DFT results

When YZnON(11$\bar{2}$0) (P3m1, No. 156) is calculated with r2SCAN, the surface energy is 1.42 J/m².
When the (331) surface of LiZnP (F-43m) is calculated with r2SCAN, the surface energy is 0.68 J/m².